Calculated properties

Task: estimate the GGA-PBEsol result for fcc Pb (remark: not checked against measurements; the lattice has imaginary phonons at 295 K in one or more functionals).
Answer: ρ₀λ product (constant mean free path approximation) 7.95 ×10⁻¹⁶ Ω m²

Q: What does rev-vdW-DF2//r2SCAN+rVV10 give for ClF3 adsorbed on fluorinated α-Al2O3(0001), with 15.3 bridging F per nm² (coverage 0.73 per nm², intact) (remark: not checked against measurements)?
A: The energy of adsorption, negative when adsorption is favorable is -0.20 eV.

Task: estimate the HSE result for a Mg monovacancy adjacent to an O monovacancy (V_Mg–V_O) in rocksalt MgO (charge -1, spin 1/2, about C4v symmetry, nucleus: O with 6 Mg at 2.09 to 2.13 Å, 3.66 Å from the atom with the most spin, mean of 4 alike).
Answer: p-orbital spin population in the atom's PAW sphere 0.012 electrons

Q: What does r2SCAN+rVV10 give for Pca2₁ ZrO2 with Y on 12.5% and Nb on 12.5% of the cation sites (stress-free, one Zr24Y4Nb4O64 SQS, monodomain, 1 = long axis, 3 = polarization direction with fluorite as the nonpolar reference) (remark: not checked against measurements)?
A: The piezoelectric strain constant d33 is -3.6 pm/V, the piezoelectric strain constant d31 is -5.1 pm/V, the piezoelectric strain constant d32 is -3.3 pm/V, the piezoelectric strain constant d15 is -4.1 pm/V, the piezoelectric strain constant d24 is 10.3 pm/V and the effective piezoelectric coefficient d33,f of a clamped film along c is -5.99 pm/V.